Simulation summary

Calculations on NiNb₃P₆O₂₄ (P1, #1) with r2SCAN+U shifted to the HSE06 gap yield a refractive index at 589 nm (at 49° from b) of 1.86, a refractive index at 589 nm (at 27° from a) of 2.14 and a refractive index at 589 nm (at 27° from c) of 2.23.